First-principles data

At the PBE+D3(BJ) level, Ga7InSe5Te3 (P3m1) (+3.38% shear strain between [11-20] and [0001]) (remark: doubtful: the gap is so narrow that the bands may be inverted) shows a directionally averaged hole effective mass (harmonic mean) of 0.105 m_e.

At the DFT-PBE level, GaInN3Sc (I4mm) (remark: doubtful: the gap is so narrow that the bands may be inverted) shows a directionally averaged hole effective mass (harmonic mean) of 0.638 m_e.

At the PBEsol+U level, O14P4V2Zn (P-1) (remark: doubtful) shows a directionally averaged hole effective mass (harmonic mean) of 3.522 m_e.

At the PBE+D3(BJ) level, ClHgI (P-4m2) (+1.5% shear strain between [100] and [001]) (remark: doubtful) shows a directionally averaged hole effective mass (harmonic mean) of 0.548 m_e.

At the DFT-PBEsol level, AlBa2O6Ta (Fm-3m) (remark: doubtful) shows a directionally averaged hole effective mass (harmonic mean) of 1.191 m_e.

At the mBJ level, 2H delafossite CuInO2 (+3% uniaxial strain along [0001]) (remark: doubtful) shows a directionally averaged hole effective mass (harmonic mean) of 3.823 m_e.

According to PW91, Na3SbO4 (P-43n) (-1% biaxial strain in the (111) plane) has a directionally averaged hole effective mass (harmonic mean) of 3.295 m_e, a strain energy Es of 0.407 meV atom⁻¹ and a mean in-plane stress σ∥ (positive = tensile) of -0.366 GPa.

According to DFT (LDA), Al4AsP3 (Amm2) (-1.2% uniaxial strain along [010]) has a directionally averaged hole effective mass (harmonic mean) of 0.320 m_e.

According to PBEsol+D3(BJ), BrClLi6O2 (P4/mmm) (remark: doubtful) has a directionally averaged hole effective mass (harmonic mean) of 1.070 m_e.

According to DFT-PBEsol, GaAlBN3 (P3m1) (at 2.5 GPa) has a directionally averaged hole effective mass (harmonic mean) of 0.571 m_e.

At the DFT-PBE level, NbO4Y (P-4m2) shows a directionally averaged hole effective mass (harmonic mean) of 1.409 m_e.

At the RPBE level, RbVCrO6 (Imma) (remark: doubtful) shows a directionally averaged hole effective mass (harmonic mean) of 0.962 m_e.